{"compound": "Sc2PBi", "space_group": "R-3m", "system": "(11-20) surface, 5.7 Å film", "method": "r²SCAN", "WF [eV]": 4.24}
{"compound": "Sc5Sb4S(001) surface", "space_group": "I4/mmm", "system": "d_slab = 14.2 Å", "method": "v2-sregTM", "WF [eV]": 4.08}
{"compound": "ScInO(10-11) surface", "space_group": "R-3m", "system": "d_slab = 11.8 Å", "method": "GGA-PBEsol", "WF [eV]": 3.50}
{"compound": "IrRh2Zn(100) surface", "space_group": "I4/mmm", "system": "d_slab = 3.8 Å", "method": "r²SCAN", "WF [eV]": 4.97}
{"compound": "LaIrAl3", "system": "(100) film, about 9 Å thick, with Ga for the outermost Al", "method": "r²SCAN", "WF [eV]": 3.88}
{"compound": "V4Cr5(110) surface", "space_group": "I4/mmm", "system": "d_slab = 18.3 Å", "method": "GGA-PBEsol", "WF [eV]": 4.88}
{"compound": "Pd2AuCu3(110) surface", "space_group": "P4/mmm", "system": "d_slab = 8.6 Å", "method": "r²SCAN", "WF [eV]": 4.98}
{"compound": "Rh4NiZn(010) surface", "space_group": "C2/m", "system": "d_slab = 7.9 Å", "method": "GGA-PBEsol", "WF [eV]": 4.41}
{"compound": "Ir2Rh3(010) surface", "space_group": "P21/m", "system": "d_slab = 7.6 Å", "method": "r²SCAN+SOC", "WF [eV]": 5.28}
{"compound": "TiFeIrGa(110) surface", "space_group": "F-43m", "system": "d_slab = 6.3 Å", "method": "r²SCAN", "remark": "doubtful", "WF [eV]": 4.66}
{"compound": "Ca2LaIr(100) surface", "space_group": "Pnma", "system": "d_slab = 11.3 Å", "method": "SCAN+rVV10", "WF [eV]": 3.01}
{"compound": "Y4Zn3Sn", "space_group": "R-3m", "system": "(10-10) surface, 5.8 Å film", "method": "HSE", "WF [eV]": 3.39}
{"compound": "SrTeO4", "system": "(100)-oriented slab, approximately 8 Å thick, with S on the outermost O sites", "method": "vdW-DF3-opt2", "WF [eV]": 5.46}
{"compound": "NbRhPtCu(100) surface", "space_group": "I-4m2", "system": "d_slab = 3.9 Å", "method": "r²SCAN", "WF [eV]": 4.99}
{"compound": "Sc2SbS", "space_group": "R3m", "system": "(11-20) surface, 5.6 Å film", "method": "HSEsol", "WF [eV]": 3.82}
{"compound": "TiTaZnC(11-20) surface", "space_group": "R3m", "system": "d_slab = 7.7 Å", "method": "HSE", "WF [eV]": 3.17}
{"compound": "Sc2ZrIn", "system": "(100)-oriented slab, ~13 Å thick ({110} of the parent tetragonal lattice), outermost Sc replaced by Li", "method": "r²SCAN", "WF [eV]": 3.26}
{"compound": "V2Fe(11-20) surface", "space_group": "P-3m1", "system": "d_slab = 8.1 Å", "method": "GGA-PBEsol", "WF [eV]": 4.75}
{"compound": "TaAuAg", "system": "(110)-oriented slab, approximately 8 Å thick, with Mg on the outermost Ag sites", "method": "GGA-PBEsol", "WF [eV]": 4.38}
{"compound": "Y2Zn2Al", "system": "(100) film, about 10 Å thick (on the ordered crystal's own axes), with Sc for the outermost Y", "method": "HSE12s", "WF [eV]": 3.25}
{"compound": "SnPtO4(100) surface", "space_group": "Cmmm", "system": "d_slab = 9.8 Å", "method": "rSCAN", "WF [eV]": 7.49}
{"compound": "V6Au", "system": "(10-10)-oriented slab, thickness ≈ 10 Å, indexed as {541} in the underlying cubic cell, Nb substituted for the outermost V", "method": "BEEF-vdW", "WF [eV]": 4.32}
{"compound": "LaYAg2(110) surface", "space_group": "Fm-3m", "system": "d_slab = 10.4 Å", "method": "LDA", "WF [eV]": 3.26}
{"compound": "Y2ZrAs3(110) surface", "space_group": "I4/mmm", "system": "d_slab = 11.2 Å", "method": "LDA", "WF [eV]": 3.87}
{"compound": "Sc3Sb2S(10-10) surface", "space_group": "P-3m1", "system": "d_slab = 13.6 Å", "method": "v2-sregTM", "WF [eV]": 3.65}
{"compound": "FePd5", "system": "(010) film, about 11 Å thick, with Ni for the outermost Pd", "method": "GGA-PBEsol", "WF [eV]": 4.69}
{"compound": "Mo3Al8(100) surface", "space_group": "C2/m", "system": "d_slab = 4.5 Å", "method": "GGA-PBEsol", "WF [eV]": 4.07}
{"compound": "PdAu3Sn6(001) surface", "space_group": "P21/c", "system": "d_slab = 19.2 Å", "method": "HSE", "remark": "doubtful: the cells may differ in a second way, such as a distortion that only some of them made, so their differences needn't come from the stated change", "WF [eV]": 4.14}
{"compound": "Zr6GeSb2(10-10) surface", "space_group": "P-62m", "system": "d_slab = 6.5 Å", "method": "GGA-PBEsol", "WF [eV]": 3.77}
{"compound": "W2GeSi3", "space_group": "Immm", "system": "(010) surface, 11.9 Å film", "method": "HSE", "WF [eV]": 4.48}
{"compound": "B19 MoPt(110) surface", "system": "d_slab = 5.8 Å", "method": "HSEsol", "WF [eV]": 4.63}
{"compound": "Cu2FeAlO4(11-20) surface", "space_group": "P-3m1", "system": "d_slab = 4.2 Å", "method": "r²SCAN", "remark": "doubtful: the cell's symmetry or starting geometry may have kept it from a lower structure", "WF [eV]": 4.72}